Computed values

According to DD-r2SCANH, TlNa$_2$PO$_4$ (space group No. 121) has a calculated band gap of 6.1 eV.

At the CAM-B3LYP level, wurtzite boron monoarsenide (-1.5% uniaxial strain along [0001]) shows a calculated band gap of 4.6 eV. In the lab, unstrained BAs (zincblende, F-43m) shows a band gap of 1.82 eV.